{"formula": "interface between V₂B₃ and O-terminated diamond (111)", "xc": "r2SCAN with HSE06 band edges", "remark": "this method failed its lab check", "Schottky barrier Φn [eV]": 3.77, "Schottky barrier Φp [eV]": 1.53}
{"formula": "interface between Gd₃Si₅ and InGaP₂ (001)", "xc": "r2SCAN with HSE06 band edges", "remark": "this method failed a lab check: a barrier's change between two contacts on one III–V crystal; this method failed a lab check: a barrier's change between two nitrides or other such compounds on Si or Ge; 4f levels left out", "Schottky barrier Φn [eV]": 0.68, "Schottky barrier Φp [eV]": 1.05}
{"formula": "TiAl2 on AlGaSb2(110)", "xc": "r2SCAN with HSE06 band edges", "remark": "this method failed its lab check", "Schottky barrier Φn [eV]": 0.38, "Schottky barrier Φp [eV]": 0.46}
{"formula": "cubic NiMnSb (111)/hexagonal LaSeF (0001) stack", "xc": "r2SCAN+rVV10 with HSE06 band edges", "remark": "this method failed a lab check: a barrier's change between two metals on one substrate", "Schottky barrier Φn [eV]": -0.14, "Schottky barrier Φp [eV]": 2.59}
{"formula": "β-W (111)/hexagonal GaS (0001) stack", "xc": "r2SCAN+rVV10 with HSE06 band edges", "remark": "this method failed a lab check: a barrier's change between two metals on one substrate", "Schottky barrier Φn [eV]": 0.52, "Schottky barrier Φp [eV]": 1.75}
{"formula": "NaTaO₃ (120) covered by Pt (001)", "xc": "r2SCAN+rVV10 with HSE06 band edges", "Schottky barrier Φn [eV]": 1.26}
{"formula": "interface between Re and GaAs (110)", "xc": "r2SCAN with HSE06 band edges", "remark": "this method failed a lab check: a barrier's change between two contacts on one III–V crystal; this method failed a lab check: a barrier's change between two nitrides or other such compounds on Si or Ge", "Schottky barrier Φn [eV]": 0.39, "Schottky barrier Φp [eV]": 0.84, "experimental value": "Re on GaAs: Schottky barrier for electrons 0.87 eV (film, 1e+16 carriers per cm³, MOCVD-grown GaAs, metal deposited in UHV, I-V)"}
{"formula": "interface between Pt₂Ge and Si (111)", "xc": "r2SCAN with HSE06 band edges", "Schottky barrier Φn [eV]": 1.00, "Schottky barrier Φp [eV]": 0.12}
{"formula": "Fm-3m HoS(100) on P-4m2 Ga2AsP(001) [zincblende (100)]", "xc": "r2SCAN+rVV10 with HSE06 band edges", "remark": "this method failed a lab check: a barrier's change between two metals on one substrate; 4f levels left out", "Schottky barrier Φn [eV]": 1.07, "Schottky barrier Φp [eV]": 0.69}
{"formula": "interface between CuSe₂ and 4H-SiC (0001̄)", "xc": "r2SCAN with HSE06 band edges", "remark": "this method failed its lab check", "Schottky barrier Φn [eV]": 2.01, "Schottky barrier Φp [eV]": 1.13}
{"formula": "Ti2N on Si(110)", "xc": "r2SCAN with HSE06 band edges", "remark": "this method failed its lab check", "Schottky barrier Φn [eV]": 0.48, "Schottky barrier Φp [eV]": 0.64}
{"formula": "interface between V₃Rh and CdS (0001̄)", "xc": "r2SCAN with HSE06 band edges", "remark": "this method failed its lab check", "Schottky barrier Φn [eV]": 0.24, "Schottky barrier Φp [eV]": 1.92}
{"formula": "interface between Nb₃Au₂ and AlAs (001)", "xc": "r2SCAN with HSE06 band edges", "remark": "this method failed its lab check", "Schottky barrier Φn [eV]": 0.94, "Schottky barrier Φp [eV]": 1.05}
{"formula": "orthorhombic NiSi (111)/monoclinic Al₂Ge₂O₇ (100) stack", "xc": "r2SCAN+rVV10 with HSE06 band edges", "remark": "this method failed a lab check: a barrier's change between two metals on one substrate", "Schottky barrier Φn [eV]": 2.52, "Schottky barrier Φp [eV]": 3.14}
{"formula": "Au(111) on ZnTiO3(0001) (ilmenite structure)", "xc": "r2SCAN+rVV10 with HSE06 band edges", "Schottky barrier Φn [eV]": 2.95}
{"formula": "monolayer WSi2N4 on Au(110)", "xc": "r2SCAN+rVV10 with HSE06 band edges", "remark": "this method failed a lab check: a barrier's change between two contacts, against spectra", "Schottky barrier Φn [eV]": 1.304, "Schottky barrier Φp [eV]": 1.39}
{"formula": "interface between Ti₅Si₃ and InAlP₂ (110)", "xc": "r2SCAN with HSE06 band edges", "remark": "this method failed a lab check: a barrier's change between two contacts on one III–V crystal; this method failed a lab check: a barrier's change between two nitrides or other such compounds on Si or Ge", "Schottky barrier Φn [eV]": 0.85, "Schottky barrier Φp [eV]": 1.39}
{"formula": "monoclinic TiO (201̄)/tetragonal AcOBr (001) stack", "xc": "r2SCAN+rVV10 with HSE06 band edges", "remark": "this method failed a lab check: a barrier's change between two metals on one substrate", "Schottky barrier Φn [eV]": 0.35, "Schottky barrier Φp [eV]": 4.84}
{"formula": "PtTe2 on GaP(110)", "xc": "r2SCAN with HSE06 band edges", "remark": "this method failed its lab check", "Schottky barrier Φn [eV]": 1.28, "Schottky barrier Φp [eV]": 0.95}
{"formula": "Ni3Sn4 on InP(001)", "xc": "r2SCAN with HSE06 band edges", "remark": "this method failed its lab check", "Schottky barrier Φn [eV]": 0.40, "Schottky barrier Φp [eV]": 0.93}
{"formula": "interface between VSi₂ and AlN (0001̄)", "xc": "r2SCAN with HSE06 band edges", "remark": "this method failed its lab check", "Schottky barrier Φn [eV]": 1.86, "Schottky barrier Φp [eV]": 3.75}
{"formula": "interface between PtSn and AlN (0001)", "xc": "r2SCAN with HSE06 band edges", "remark": "this method failed its lab check", "Schottky barrier Φn [eV]": 2.94, "Schottky barrier Φp [eV]": 2.67}
{"formula": "Lu3Si5 on Si(110)", "xc": "r2SCAN with HSE06 band edges", "remark": "this method failed its lab check", "Schottky barrier Φn [eV]": 0.75, "Schottky barrier Φp [eV]": 0.37}
{"formula": "α-Pt₂Si (101)/SiO₂ (001) [I4̄2d] stack", "xc": "r2SCAN+rVV10 with HSE06 band edges", "remark": "this method failed a lab check: a barrier's change between two metals on one substrate", "Schottky barrier Φn [eV]": 3.72, "Schottky barrier Φp [eV]": 4.10}